First-principles data

When disodium chromate (Na2CrO4) in R-3, No. 148 (+1% biaxial strain in the (0001) plane) is calculated with PET-OMat-S (machine-learned potential), the strain energy is 0.312 meV/atom and the mean in-plane normal stress in the tension-positive convention is 0.299 GPa. When triiron boride (Fe3B) in I-42m, No. 121 (-3.6% biaxial strain in the (100) plane, other dimensions held) is calculated with HSE (remark: doubtful), the strain energy is 35.10 meV/atom and the mean in-plane normal stress in the tension-positive convention is -16.85 GPa.